{"compound": "La2Sc2Sb2P", "space_group": "I4/mmm", "system": "(100) surface, 12.0 Å film", "method": "HSE06", "work function φ [eV]": 3.19}
{"compound": "ZrHfO₄ (110) surface", "space_group": "I4₁/amd, no. 141", "system": "7.1 Å thick", "method": "N12", "remark": "doubtful: it includes the strain energy of another functional's geometry", "surface energy [J m-2]": 1.20}
{"compound": "Cd₅S₂Se₃ (100) surface", "space_group": "Imm2, no. 44", "system": "4.2 Å thick", "method": "PBEsol", "EA [eV]": 3.86}
{"compound": "In₅Pt", "space_group": "I4/mcm, no. 140", "method": "r2SCAN", "cell volume per atom [A^3/atom]": 23.1}
{"compound": "ZrAg₂Sr₂S₅", "space_group": "C2/m, no. 12", "method": "optB88-vdW", "hole effective mass m_h* harmonically averaged over directions [m_e]": 0.524}
{"compound": "SnPbS₂ (101̄0) surface", "space_group": "P3̄m1, no. 164", "system": "11.9 Å thick", "method": "HSE06", "remark": "doubtful: the cells may differ in a second way, such as a distortion that only some of them made, so their differences needn't come from the stated change", "theoretical band-gap energy [eV]": 1.37, "measured": "bulk SnPbS2 (Pnma): optical gap 1.05 eV"}
{"compound": "Pt₄Th₃", "space_group": "R3̄, no. 148", "system": "neutral Pt monovacancy (VPt) (site 2 of 3), 28-atom supercell, Th-rich conditions", "method": "r2SCAN+D3(BJ)", "E_form [eV]": -0.35}
{"compound": "GaAl₂Li₄BSe₈", "space_group": "C2, no. 5", "method": "r2SCAN", "hole effective mass m_h* harmonically averaged over directions [m_e]": 0.556, "excess enthalpy over a mechanical mixture of I4̄ Li₂AlBSe₄ and I4̄ Li₂AlGaSe₄ [meV/atom]": 8.980}
{"compound": "CuCo₂Si₂", "space_group": "P4/mbm, no. 127", "method": "r2SCAN", "lattice constant a [angstrom]": 6.551, "c-axis lattice parameter [angstrom]": 2.568}
{"compound": "PdScP", "space_group": "P31m, no. 157", "method": "PBEsol", "remark": "doubtful: the average over energy may be far from the value at the Fermi level itself, and can even change the other way", "D(E) averaged from about 0.4 eV below to about 0.4 eV above E_F [states/eV per atom]": 0.278}
{"compound": "Sc₂MgSe (112̄0) surface", "space_group": "R3̄m, no. 166", "system": "7.2 Å thick", "method": "PET-OMat-S (machine-learned potential)", "surface energy [J m-2]": 0.81}
{"compound": "Co₂NbMg", "space_group": "P4/mmm, no. 123", "method": "SevenNet-l3i5 (machine-learned potential)", "Hill shear modulus [GPa]": 22.38, "Young's modulus (Voigt–Reuss–Hill average) [GPa]": 63.02, "stiffness matrix element C11 [GPa]": 156.8, "stiffness matrix element C12 [GPa]": 154.7, "stiffness matrix element C13 [GPa]": 76.52, "stiffness matrix element C33 [GPa]": 133.0}
{"compound": "tetragonal TiSrO₃", "system": "Mo incorporated on the Ti sublattice (MoTi), 1 out of 8", "method": "LDA", "remark": "doubtful: it includes the strain energy of another functional's geometry", "substitution energy [eV]": 4.05}
{"compound": "CuPd₃Y₄", "space_group": "Pmm2, no. 25", "system": "neutral Y monovacancy (VY) (next to 1 Cu and 6 Pd), 32-atom host supercell, chemical potentials taken from the elemental phases", "method": "PET-OMAD-S (machine-learned potential)", "E_form [eV]": 2.92}
{"compound": "Ga₆La (101) surface", "space_group": "P4/nbm, no. 125", "system": "9.4 Å thick", "method": "PBEsol", "surface energy [J m-2]": 0.98}
{"compound": "Al₂B₄SbPAs₄", "space_group": "Cm, no. 8", "method": "SCAN+rVV10", "E_form [eV per atom]": -0.03}
{"compound": "MoTi₄Si₃", "space_group": "Cmmm, no. 65", "system": "neutral Si monovacancy (VSi) (next to 1 Mo, 3 Si and 8 Ti), 32-atom host supercell, chemical potentials taken from the elemental phases", "method": "r2SCAN", "E_form [eV]": 2.05}
{"compound": "GaY₆Te₅", "space_group": "C2/m, no. 12", "method": "PET-OMat-S (machine-learned potential)", "lowest zone-center optical phonon frequency (negative if imaginary) [cm-1]": 48.61}
{"compound": "PbInTlCaBr₆", "space_group": "R3, no. 146", "method": "SevenNet-0 (machine-learned potential)", "Debye characteristic temperature from elastic data [K]": 97.28}
{"compound": "RhTaSi", "space_group": "Pnma, no. 62", "method": "PBEsol", "E_form [eV per atom]": -0.89}
{"compound": "Hf2TiS2Se4", "space_group": "C2/m", "system": "sheet, 2 layers", "method": "HSE06+D3", "theoretical minimum direct band gap [eV]": 0.973}
{"compound": "ZnBeSiGeAs₄", "space_group": "C2, no. 5", "method": "LDA", "remark": "doubtful: it includes the strain energy of another functional's geometry", "excess enthalpy over a mechanical mixture of C2 BeZnSi₂As₄ and C2 BeZnGe₂As₄ [meV/atom]": 0.998}
{"compound": "Cu₄TiHf₂Si₄", "space_group": "Immm, no. 71", "method": "PET-OMAD-S (machine-learned potential)", "Hill shear modulus [GPa]": 73.53, "Young's modulus (Voigt–Reuss–Hill average) [GPa]": 188.3, "highest Gamma-point phonon wavenumber of the calculated cell [cm-1]": 402.9, "excess enthalpy over a mechanical mixture of Immm Hf₃Cu₄Si₄ and Immm Ti₃Cu₄Si₄ [meV/atom]": 11.63, "polycrystalline Poisson's ratio ν (Hill average)": 0.281, "speed of sound (longitudinal, polycrystalline) [km s⁻¹]": 5.397}
{"compound": "CdNa₂GeSe₄", "space_group": "I4̄, no. 82", "system": "neutral Na on the Cd site (NaCd), 32-atom host supercell, chemical potentials taken from the elemental phases", "method": "r2SCAN", "remark": "doubtful: it includes the strain energy of another functional's geometry", "E_form [eV]": 0.81}
{"compound": "In₈Co", "space_group": "P31m, no. 157", "system": "neutral In monovacancy (VIn) (next to 2 Co and 8 In), supercell of 27 atoms", "method": "v2-sregTM", "D(E) averaged from about 0.4 eV below to about 0.4 eV above E_F [states/eV per atom]": 0.568}
{"compound": "AlCo₂Si", "space_group": "Fm3̄m, no. 225", "system": "neutral Si on the Co site (SiCo), supercell of 32 atoms", "method": "r2SCAN", "mean outward relaxation of the nearest neighbours around the defect [angstrom]": 0.082, "largest displacement of a host atom [angstrom]": 0.088}
{"compound": "Y2RhSi3", "space_group": "P63/mmc", "system": "Ta substituting for Y (next to 12 Si), 1 in 8", "method": "r2SCAN+D3(BJ)-ATM", "substitution energy [eV]": 2.83}
{"compound": "InRh₂Mg (110) surface", "space_group": "Fm3̄m, no. 225", "system": "4.4 Å thick", "method": "PBEsol", "work function φ [eV]": 4.28}
{"compound": "Al₅In₃P₈", "space_group": "R3m, no. 160", "system": "Si incorporated on the P sublattice (SiP) (site 1 of 8), 1 out of 24", "method": "r2SCAN", "theoretical width of the largest electronic gap close to E_F [eV]": 1.032, "theoretical electronic gap between occupied and empty levels [eV]": 0.000}
{"compound": "MoPt6Pd", "space_group": "P4/mmm", "method": "HSE12s", "theoretical band-gap energy [eV]": 0.00}
{"compound": "D019 WIr3", "space_group": "P63/mmc", "system": "Sb substituting for W, 16.7% Sb", "method": "r2SCAN+SOC", "D(E) averaged from about 0.4 eV below to about 0.4 eV above E_F [states/eV per atom]": 0.539}
{"compound": "Rh5Cu", "space_group": "P4/mmm", "system": "(110) surface, 7.6 Å film", "method": "r2SCAN", "surface energy [J m-2]": 2.55}